| Compound | Space group | Case | Method | Remark | Result |
|---|---|---|---|---|---|
| near-interface Ga dangling bond with three N back-bonds at Al2SiO5/GaN(0001) | - | 0.9 Å into the GaN from interface 1, the Ga face, (0001), of GaN against Al2SiO5, total charge 0, reaction: Ga-H → bare Ga + H on a nearby anion | HSE06 + transition-state theory with a kT/h prefactor | one path at one site in one model; not checked against measurements | lg(k_f/s⁻¹), ZPE-corrected, at 125 °C -12.7; lg(k_f/s⁻¹), ZPE-corrected, at 400 °C -2.0 |
| a bilayer of SnSSe (S-Sn-Se from the bottom) on SnS2 midway between AbC AcB and AbC BaC stacking | - | sites lettered from the bottom, anions in capitals, strained to a common lattice | HSE06-D3(BJ) on r2SCAN+rVV10 geometries | not checked against measurements | electrostatic potential difference (vacuum above minus vacuum below) 317.2 mV |
| amorphous gallium-zinc oxide (1:2 Ga:Zn) | - | Zn atom (bonded to 4 O; 3.17 Å from the defect) at an O vacancy holding two H (charge 0; as two H on metals; the missing O was bonded to 1 Ga and 3 Zn; nearest metals Ga at 1.8 Å, Zn at 2.1 Å, Zn at 2.2 Å, Zn at 3.1 Å and Zn at 3.2 Å) | DFT-r2SCAN | not checked against measurements; a learned potential made the glass; includes a lasting rearrangement of the glass; with the core hole its sign may differ | initial-state Zn 1s core-level shift (CLS) from the mean Zn binding energy in the defect-free film -0.01 eV; Zn 1s BE shift (initial state only, same atom, defective minus pristine) 0.03 eV |
| bixbyite In2O3 | Ia-3 | Na on In's site, on the In site with 6 O neighbours at a mean 2.18 Å, net spin 1 μB at charge -1 and 0 μB at charge -2 | DFT-HSE06 | one charge is never the lowest (negative U); such barriers missed their lab check, and real ones can be far lower | classical barrier for electron capture at charge state -1 (configuration-coordinate diagram) 0.01 eV |
| a-ZrO2 | - | reaction Zr-O + H2S → Zr-SH + H-O of one molecule with one Zr-O bond, one 2.23 Å bond, chosen for its low-lying saddle point, between the attacked Zr (bonded to 6 O) and the leaving O (bonded to 4 Zr, at 96°, 100° and 121° to the bond) | transition-state theory on r2SCAN+rVV10 | not checked against measurements; a learned potential made the glass; other bonds change too; may be several orders of magnitude too high; the search is unsure in glasses with a metal; the attacked bond doesn't fully break; no tunnelling or back reaction | log10(r/s⁻¹) for the per-bond rate r at 25 °C and an equilibrium gas pressure of 1 bar -13.2 |
| amorphous indium-gallium oxide (1:2 In:Ga) | - | O atom (neighbours Ga at 1.83 Å (which has 4 O), In at 2.06 Å (5 O), In at 2.15 Å (5 O)), quenched structure 5, no defects, broadening of 1 eV, energy axis shifted so the ZnO peak matches experiment | LAK with a full core hole on r2SCAN geometries | such values missed their lab check; a learned potential made the glass | O K-edge absorption threshold (taken at a cross-section of 0.25 Mb) 531.99 eV; centre of gravity of the oxygen K-edge X-ray absorption spectrum over 528–548 eV 538.57 eV; photon energy of the 1st of 3 absorption maxima at the oxygen K edge 533.4 eV; photon energy of O K-edge absorption peak 2 of 3 536.6 eV; energy of the 3rd of 3 peaks in the O K-edge XAS spectrum 544.6 eV |
| B1 MgO | - | boron–scandium complex (B(Mg)–Sc(Mg)), charge +2, Cs symmetry, local vibrational mode: the 2nd highest of 4 | PBEsol at r2SCAN's lattice | its lab check passed, but had no case like this | mode frequency (harmonic) 1133 cm⁻¹ |
| cubic Al3Sc | Pm-3m, no. 221 | diffusion of interstitial bromine, resting state: Br_Al + kicked-out Al | r2SCAN+rVV10 + harmonic transition-state theory on rescaled r2SCAN geometries and vibrations | not checked against measurements; the small cell strains the saddle, raising its energy; most of the impurity would be trapped at vacancies, so a measured diffusivity would be lower | base-10 logarithm of the diffusivity D (m²/s) at 100 °C -28.0; base-10 logarithm of the diffusivity D (m²/s) at 400 °C -18.8; base-10 logarithm of the diffusivity D (m²/s) at 800 °C -14.6; diffusion activation energy Q (from the slope of the Arrhenius plot at 400 °C) 1.51 eV; common logarithm of the diffusion frequency factor D₀ in m²/s at 400 °C -7.5 |
| InGaZnO4 | - | primary O recoil, layered Ga/Zn-ordered phase, b < a < c, coordinated to 1 Ga + 3 In, 182 atoms, T = 0 K, direction about 3° from [100] at 62° to the closest bond, passing 0.9 Å from the In atom 3.9 Å along the path, one run at 14.3 eV recoil | RPBE on r2SCAN geometries | not checked against measurements; may be off, as a trajectory didn't conserve energy well; may depend on the k-points and the cell's size | trajectory's peak potential energy above that of the defect-free crystal 10.64 eV |
| the second transition state in the aqueous cleavage of the Si-O bond of Si(OH)F2-OH by F⁻ | - | 3 further explicit waters, etchant at 1 mol/L, associative path; at this point: 2 H transfers | ωB97M-V/SMD//B3LYP-D4 | - | Si-O WBO (bond to leaving group) 0.45; net atomic charge of the silicon centre from intrinsic atomic orbitals 2.02 e; net atomic charge of the leaving O from IAO population analysis -0.76 e |
| baddeleyite-type HfO2 | - | lanthanum–lanthanum complex (La(Hf)–La(Hf)), charge -1, spin 1/2, about C1 symmetry, nucleus: O with 3 Hf at 2.05 to 2.17 Å, 2.8 Å from the atom with the most spin | r2SCAN on HSE06 geometries | this charge is never the stable one | ¹⁷O nuclear quadrupole coupling e²Qq/h 1.22 MHz; atomic spin population (Voronoi partitioning) 0.039 electrons |
| Ge(111), with one H on each top Ge atom | - | etch step (*Ge)SiH2Cl + HCl(g) → *GeH + SiH2Cl2(g) (HCl breaking the last Si-Ge back bond), 1.25 nm² cell | rev-vdW-DF2//r2SCAN+rVV10 | r2SCAN+rVV10 missed its lab check on barriers | intrinsic activation barrier (referenced to the adsorbed reactants) 1.34 eV; E_TS (relative to separated reactants) 1.12 eV; activation energy of the reverse reaction starting from the adsorbed products 1.76 eV |
| the gas-phase ion-pair formation e⁻ + MoO2(NMe2) → MoO2⁻ + NMe2⁺ (rearranged) + e⁻ | - | - | PBE0-D3(BJ)//ωB97X-D3(BJ) | not checked against measurements | 0 K thermochemical threshold energy 7.62 eV |
| non-crystalline Ta2O5 carrying 4.7 OH per nm² of surface | - | O atom (in C3H7AlO; bonded to C and Al) of the adsorbed product of the step O-H* + O-AlMe(OiPr)* → (O)2Al(OiPr)* + CH4 (earlier: AlMe2(OiPr) monomer binds at O-H and loses Me as CH4), 0.79 nm⁻² coverage | r2SCAN ΔSCF on r2SCAN+rVV10 geometries | its lab check passed, but had no case like this; one small patch, and a learned potential made the glass; the surface is metastable, as it has a lower form; the product may have lower forms | O 1s BE (vs. E_vac of the adsorbate-free surface, one-point calibration to experiment) 536.10 eV; O 1s core-level shift with respect to the substrate line 0.87 eV; initial-state contribution to the O 1s core-level shift relative to the substrate peak -0.67 eV; O 1s final-state shift vs. the substrate line 1.54 eV |
| a free-standing (-111) film of 6 cation layers cut from monoclinic (P21/c) ZrO2 | - | bare, doped with 1 Mg for Zr and 1 O vacancy per 44 Å² cell, dopants in the middle layers | r2SCAN on r2SCAN+rVV10 geometries | not checked against measurements | solution energy of Mg taking up rock-salt MgO and giving off monoclinic ZrO2 1.976 eV per Mg; doping-induced change in vacuum-level offset (absolute value) 0.14 eV |
| amorphous HfO2 on amorphous Al2O3 | - | Hf atom (bonded to 1 H at 1.98 Å and 5 O at 2.00 to 2.16 Å; bonded to the added H; 0.9 Å into the amorphous HfO2 from the interface) at interstitial H (charge -1; 2.3 Å into the amorphous HfO2 from the interface) in a stack | PBEsol ΔSCF on HSE06 geometries | atoms' shifts narrowly missed their lab check; one small model of the interface; the frozen core made Hf's shifts 21% too large in test molecules | hafnium 4f binding energy minus its average over the interior of the amorphous HfO2 lacking the defect -0.52 eV; initial-state (IS) core-level shift ΔE_IS of Hf 4f, with the mean binding energy inside the defect-free amorphous HfO2 taken as zero -0.61 eV; Hf 4f CLS, screening part (ref. mean line inside defect-free a-HfO2) 0.09 eV |